Within r2SCAN on HSE06 geometries, a defect pair of a N-on-O substitution and an Y-on-Zr substitution in ordered Hf0.5Zr0.5O2 (space group Pc, No. 7) (polar orthorhombic phase, Hf and Zr in alternate (001) planes, charge +3, spin 1/2, on the O site with 1 Hf and 2 Zr at a mean 2.11 Å, about C1 symmetry, nucleus: O with 2 Hf at 2.13 to 2.23 Å and 2 Zr at 2.15 to 2.36 Å, 2.54 Å from the atom with the most spin) (remark: in a test radical the isotropic part was over 25% off the all-electron value) is found to have a ¹⁷O isotropic hyperfine coupling constant of -6.23 MHz and a ¹⁷O anisotropic hfi parameter (A∥ − a)/2 of -3.47 MHz.
Within PBEsol on HSE06 geometries, Lu on Hf's site next to W on Hf's site in monoclinic HfO2 (space group P21/c) (charge 0, spin 1/2, about C1 symmetry, nucleus: O with 1 W at 1.92 Å, 1 Hf at 2.10 Å and 1 Lu at 2.32 Å, 1.92 Å from the atom with the most spin) is found to have a ¹⁷O isotropic hyperfine coupling constant of 1.92 MHz, a ¹⁷O anisotropic hfi parameter (A∥ − a)/2 of -6.65 MHz, a CQ(¹⁷O) of -2.54 MHz and a N↑ − N↓ in the atom's Voronoi cell of 0.045 electrons.
Within DD-PBE0 on HSE06 geometries, a Pt-on-Al substitution in alpha-aluminium oxide (space group R-3c, No. 167) (charge +2, spin 1/2, about C1 symmetry, nucleus: O with 3 Al at 1.91 to 2.10 Å and 1 Pt at 1.96 Å, 1.96 Å from the atom with the most spin) is found to have a ¹⁷O isotropic hyperfine coupling constant of -2.90 MHz, a ¹⁷O anisotropic hfi parameter (A∥ − a)/2 of -5.28 MHz, a CQ(¹⁷O) of -6.57 MHz and a N↑ − N↓ in the atom's Voronoi cell of 0.023 electrons.
Al on Zr's site next to Si on Zr's site in monoclinic ZrO2 (space group P21/c) (charge 0, spin 1/2, about C1 symmetry, nucleus: O with 1 O at 2.12 Å and 3 Zr at 2.16 to 2.22 Å, with the most spin) was studied in r2SCAN on HSE06 geometries (remark: a lower, rearranged state exists; in a test radical the isotropic part was over 25% off the all-electron value), where its ¹⁷O isotropic hyperfine coupling constant equals -107 MHz and its ¹⁷O anisotropic hfi parameter (A∥ − a)/2 equals -86.7 MHz.